First-principles data

Q: What does hybrid DFT (HSE06) give for a defect pair of a S-on-C substitution and a C self-interstitial (S_C–C_i) in 4H-silicon carbide (at the h site of C, total magnetic moment 0 μ_B for q = +2 and 1 μ_B for q = +1) (remark: it has rearranged away from the named sites; the pair isn't bound at some charges)?
A: The ΔQ (+2/+1) is 3.50 amu^½ Å and the peak atomic displacement for the +2/+1 charge-state pair is 0.42 angstrom.

Q: What does a collision-limit estimate on CCSD(T)//PBE0-D3(BJ) give for the gas-phase reaction VF4 → VF3 + F (remark: not checked against measurements; the program warned about an electronic state)?
A: The log10 of the upper-bound first-order rate constant (s⁻¹) in the high-pressure limit at 200 °C is -31.7, the log10 of the upper-bound first-order rate constant (s⁻¹) in the high-pressure limit at 300 °C is -23.1 and the log10 of the upper-bound first-order rate constant (s⁻¹) in the high-pressure limit at 400 °C is -17.1.

Q: What does r2SCAN+rVV10//rev-vdW-DF2 give for HCOO on Ru(0001) with 3.1 Me-amd nm⁻² preadsorbed (1.59 nm² cell, Me-amd: N,N'-dimethylacetamidinate) (remark: the same calculation in rev-vdW-DF2 missed its lab check on clean surfaces)?
A: The formation energy taking H2O(g), CH4(g) and H2(g) as reference states is 0.91 eV.

Task: estimate the DFT (PBEsol) result for the band of the O-C stretch of CH3 bonded to O (2 modes per cell) at the reacting site after the step O-H* + Si(nPr)(OMe)3 → O-Si(nPr)(OMe)2* + MeOH on SiO2(101) (α-cristobalite, 4.9 single silanols/nm²) (1.6 nm² surface cell) (remark: such values missed their lab check in r2SCAN+rVV10; the product may have lower forms).
Answer: ω_harm (intensity-weighted mean) 1080 cm-1